Computed values

| compound | space group | functional | refractive index in the long-wavelength limit | ε_inf | refractive index at 589 nm | long-wavelength birefringence | birefringence at a wavelength of 589 nm | constringence |
|---|---|---|---|---|---|---|---|---|
| Ba2InO3F | P4/nmm | r²SCAN shifted to the HSE06 gap | 1.86 | 3.48 | 1.90 | 0.004 | 0.002 | 35 |